YWN3 (Ama2), (010) surface, 21.7 Å film / HSE12 / calculated lowest direct bandgap 3.022 eV
WRhPtNi (No. 119), Cu_{Pt} center, 1/8 substitution / OFR2 / DOS near EF (about ±0.4 eV) 0.715 states/eV per atom